- a-In–Ga–Zn–O with cation ratio In:Ga:Zn = 1:3:2, interstitial H (charge +1): DFT (r2SCAN) (remark: not checked against measurements; a learned potential made the glass; with the core hole its sign may differ; some sites include a lasting rearrangement of the glass) 1σ spread of the initial-state O 1s core-level shift over 35 defect sites, each averaged over O within 4 Å of the defect excluding hydroxyl O, referenced to the same atoms without the defect 0.07 eV